First-principles data

1. a-InGaZnO₄, H atom (neighbours Zn at 1.71 Å (which has 4 O), In at 2.21 Å (5 O); nearest O at 2.57 and 2.63 Å) with the most spin in its sphere at interstitial H (charge 0; as H on metal; nearest metals Zn at 1.7 Å, In at 2.2 Å, Ga at 2.7 Å, Ga at 3.1 Å and Ga at 3.2 Å): r2SCAN (remark: a learned potential made the glass; the structure isn't a minimum in HSE06; this form is never the stable one in HSE06) ¹H isotropic hyperfine coupling constant 697 MHz, ¹H hyperfine coupling tensor principal component (smallest in magnitude) 695 MHz, ¹H hyperfine interaction along the principal axis of second-strongest coupling 696 MHz, principal hyperfine parameter A_ii of ¹H (largest in magnitude) 701 MHz
2. bare Mo(110) surface, reaction MoO2Cl2 → MoO2Cl* + Cl* at a full inhibitor layer of butanoic acid (bound by nPrCOOH → C4H7O* + O* + ½ H2; 3.9 per nm²), at a gas pressure of 10 Pa, in a 1.54 nm² simulation cell: transition-state theory on optB88-vdW//r²SCAN+rVV10 (remark: not checked against measurements; a lower path may exist; from a constrained structure, not a true saddle; the inhibitors move aside, over an unknown barrier; the product can fall back, so it assumes a further step that takes 1 s; the top may be a constrained point on the way into the layer; with estimated vibrations) log10(r_net / s⁻¹) per site at 250 °C, competing reactions neglected -2.1, log10(r_net / s⁻¹) per site at 400 °C, competing reactions neglected -4.8, log10(r_net / s⁻¹) per site at 550 °C, competing reactions neglected -6.5
3. gas-phase dissociative ionization e⁻ + ZrCl2(OiPr) → ZrCl(OiPr) + Cl⁺ + 2 e⁻: PBE0-D3(BJ)//ωB97X-D3(BJ) (remark: not checked against measurements; a ground state's spin is unsure) reaction threshold energy from thermochemistry at 0 K 18.31 eV
4. gaseous WOS2, name: oxodisulfidotungsten: r²SCAN-D4//ωB97X-D3(BJ) (remark: not checked against measurements) vertical IE 9.23 eV, adiabatic IP (cation undergoes rearrangement) 9.33 eV, VEA 3.34 eV, EA_adiab 3.62 eV, anion vertical detachment energy 4.31 eV
5. an adlayer of MeCp on Rh(111), 1.57 nm² cell: rev-vdW-DF2 (remark: a forced packing, past saturation) electron work function at a surface coverage of 4.5 nm⁻² 3.77 eV, average QTAIM (Bader) charge per adsorbate at 4.5 nm⁻² -0.23 e
6. corundum (Al₂O₃), interstitial H (Hᵢ), most stable configuration of each charge state: DD-r²SCAN (remark: not checked against measurements) charge-state transition level (+1/-1) referenced to the VBM 6.64 eV, dε(+1/-1)/dP, referenced to the VBM 7 meV/GPa, d[E_C − ε(+1/-1)]/dP 44 meV/GPa
7. gaseous Nb(OEt)3⁻, anion of: triethoxoniobium: ωB97M-V//ωB97X-D3(BJ) (remark: the ion is at best metastable) multiplicity of the electronic ground state 2
8. amorphous In-Ga mixed oxide with a molar In-to-Ga ratio of 1:1, in the absence of defects: LAK ΔSCF on r²SCAN geometries (remark: such values missed their lab check; a learned potential made the glass) change in the mean binding-energy difference O 1s less Ga 2p (relative to crystalline β-Ga2O3, mean over 4 quenched samples) -0.28 eV, change in the mean binding-energy difference O 1s less Ga 2p (relative to crystalline β-Ga2O3, lowest of 4 quenched samples) -0.35 eV, change in the mean binding-energy difference O 1s less Ga 2p (relative to crystalline β-Ga2O3, highest of 4 quenched samples) -0.17 eV, between-sample variability (1 s.d.) of the shift in the mean O 1s binding energy referenced to Ga 2p, for 4 quenched samples 0.09 eV, change in the mean binding-energy difference O 1s less In 3d (relative to crystalline In2O3, mean over 4 quenched samples) 0.06 eV, change in the mean binding-energy difference O 1s less In 3d (relative to crystalline In2O3, lowest of 4 quenched samples) 0.01 eV
9. α-quartz SiO₂ (P3₂21), defect pair of a N substitutional on O and interstitial H (N_{O}–Hᵢ), charge -1, spin 1/2, about C1 symmetry, nucleus: N with 1 H at 1.08 Å and 2 Si at 1.67 Å, part of the defect, 1.08 Å from the atom with the most spin: r²SCAN on HSE06 geometries (remark: this charge is never the stable one; in a test radical the isotropic part was over 25% off the all-electron value) ¹⁴N isotropic hyperfine coupling constant 64.8 MHz, axial part b of the ¹⁴N hyperfine interaction (A∥ = a_iso + 2b) 3.69 MHz
10. the gas-phase reaction HfCl3(NMe2) → HfHCl3 + MeN=CH2: r²SCAN-D4//PBE0-D3(BJ) (remark: not checked against measurements) reaction enthalpy ΔH_r at T = 298 K 236.7 kJ/mol
11. polar orthorhombic (Pca21) Hf₀.₂₅Zr₀.₇₅O₂ with Ce on 6.25% of the cation sites, stress-free, Zr₂₃Hf₇Ce₂O₆₄ SQS supercell, one configuration: HSE06 on r²SCAN+rVV10 geometries (remark: not checked against measurements) computed bandgap (counting any defect levels) 4.00 eV
12. 9R Li (R3̄m): RPBE (remark: not checked against measurements) areal ballistic conductance for transport normal to the (0001) plane 0.783 ×10¹⁵ S/m², areal ballistic conductance for transport normal to the (101̄0) plane 0.759 ×10¹⁵ S/m², areal ballistic conductance for transport normal to the (112̄0) plane 0.782 ×10¹⁵ S/m², areal ballistic conductance for transport normal to the (101̄1) plane 0.759 ×10¹⁵ S/m², average Sharvin conductance per unit area over all plane orientations 0.763 ×10¹⁵ S/m²
13. gas-phase dissociative ionization e⁻ + thiophene → C4H3S⁺ (SMILES [c]1ccsc1) + H + 2 e⁻: r²SCAN-D4//ωB97X-D3(BJ) (remark: not checked against measurements; a ground state's spin is unsure) reaction threshold energy from thermochemistry at 0 K 13.51 eV
14. aqueous cleavage of the Si-O bond of Si(CH(CH3)2)(OH)2-OSiH3 (a cluster model of a low-k film or a silane's monolayer) by water, model with 3 extra explicit waters, reacting associatively in pure water: LC-ωPBE-D3(BJ)/SMD//B3LYP-D4 (remark: this method missed its lab check) Gibbs free energy of the reactant complex relative to the separated reactants at 25 °C 12.9 kJ/mol, free energy of the adduct intermediate relative to the isolated reactants at 25 °C 112.8 kJ/mol, free energy of the product complex with respect to the isolated reactants at 25 °C 32.2 kJ/mol
15. HF on a Si(100)-(2×1) slab whose dimer atoms each carry one H, molecularly adsorbed at 0.85 per nm²: rev-vdW-DF2//r²SCAN+rVV10 (remark: not checked against measurements) adsorption energy (negative if bound) -0.19 eV
16. ZrCl₂(OAc) + Cl⁺ + 2e⁻ channel in the electron ionization of gas-phase ZrCl₃(OAc): B2GP-PLYP-D3(BJ)//ωB97X-D3(BJ) (remark: not checked against measurements) reaction threshold energy from thermochemistry at 0 K 17.66 eV
17. the gas-phase reaction MnCp(CO)2(N2) → MnCp(CO)2 + N2: a collision-limit estimate on ωB97M-V//PBE0-D3(BJ) (remark: not checked against measurements; unsure, as CCSD(T) disagrees; a ground state's spin is unsure) upper-bound log10 k(p→∞) at 200 °C, with k in s⁻¹ 10.4, upper-bound log10 k(p→∞) at 300 °C, with k in s⁻¹ 11.8, upper-bound log10 k(p→∞) at 400 °C, with k in s⁻¹ 12.8
18. 4H-SiC, interstitial B (Bᵢ), overall spin moment 0 μB when the defect charge is +3, 1 μB when it is +2, metastable arrangement when it is +2: HISS + one-dimensional multiphonon theory with HSE06 coupling (remark: one vibration describes it poorly; the repulsion is overstated; such values missed their lab check badly, and real capture can be far faster) hole-capture cross section of the +2 charge state at 300 K, direct multiphonon process 3.5e-22 cm²
19. amorphous Ga-Zn mixed oxide with a molar Ga-to-Zn ratio of 1:5, O atom (neighbours Zn at 1.92 Å (which has 3 O), Zn at 1.97 Å (4 O), Zn at 2.13 Å (4 O), Zn at 2.18 Å (5 O); 2.4 Å from the defect) at an O vacancy (charge +1; the missing O was bonded to 1 Ga and 2 Zn; nearest metals Ga at 1.8 Å, Zn at 1.8 Å, Zn at 1.8 Å, Zn at 3.1 Å and Zn at 3.4 Å): LAK on r²SCAN geometries (remark: not checked against measurements; a learned potential made the glass; this form is never the stable one in HSE06) isotropic ¹⁷O hyperfine constant a_iso -49.2 MHz, principal ¹⁷O hyperfine coupling constant of smallest magnitude -38.8 MHz, intermediate-magnitude ¹⁷O A-tensor principal component -39.3 MHz, ¹⁷O HFC tensor principal value of greatest magnitude -69.4 MHz
20. amorphous Ga-Zn mixed oxide with a molar Ga-to-Zn ratio of 1:2, Ga atom (neighbours O at 1.84, 1.84, 1.85 and 1.86 Å; nearest metal Zn at 2.76 Å), melt-quench model no. 1, without defects: r2SCAN (remark: not checked against measurements; a learned potential made the glass) initial-state contribution to the Ga 1s binding energy shift from the average over Ga atoms in the defect-free film -0.07 eV
21. am-HfO₂ with 6.7 F per nm² of surface, ligand transfer F* + NbCl5 → Cl* + NbFCl4, which hands Cl to a top Hf atom (originally bonded to 5 F and 1 O), periodic surface cell, 1.19 nm² in area: r²SCAN+rVV10 (remark: not checked against measurements; one patch of a glass that a learned potential made; the ligand ends on another atom; the surface is metastable, as it has a lower form) E_rxn, isolated reactants to isolated products -0.07 eV, product desorption energy 0.80 eV
22. Si₃N₄(0001) (β phase, NH₂: 6.0 nm⁻², NH: 6.0 nm⁻²), N atom (in C9H17HfN2; bonded to 2 C and Hf; accepting an H bond from N; one of 2 alike) of the adsorbed product of the step N-H* + HfCp(NMe2)3 → N-Hf(C5H5)(NMe2)2* + HNMe2, coverage = 0.67/nm2: PBEsol ΔSCF on r²SCAN+rVV10 geometries (remark: its lab check passed, but had no case like this; the product may have lower forms) N 1s core-electron binding energy (CEBE) from the adsorbate-free substrate's vacuum level on a scale anchored to one measured line 402.16 eV, N 1s BE shift from the substrate signal 1.61 eV
23. Al(C2H5)2Cl adsorbed on Al-terminated RuAl(100): RPBE//rev-vdW-DF2 (remark: the same calculation in rev-vdW-DF2 missed its lab check on binding energies) harmonic-oscillator adsorption free energy at 10 Pa, 200 °C 0.71 eV, harmonic-oscillator adsorption free energy at 10 Pa, 300 °C 1.01 eV, harmonic-oscillator adsorption free energy at 10 Pa, 400 °C 1.31 eV
24. fluorinated rutile SnO₂ (110) facet with 9.3 × 10¹⁴ F atoms/cm², ligand transfer F* + SiCl4 → Cl* + SiFCl3, which hands Cl to a top Sn atom (originally bonded to 5 O and 1 F), periodic surface cell, 1.29 nm² in area: rev-vdW-DF2//r²SCAN+rVV10 (remark: r2SCAN+rVV10 missed its lab check on barriers; sensitive to the slab's thickness) activation energy from the adsorbed state 1.12 eV, apparent activation barrier relative to the separated reactants 0.77 eV, E_TS − E_products(ads) 1.84 eV, max_(i<j) (E_j − E_i) along the reaction path, including desorption 1.12 eV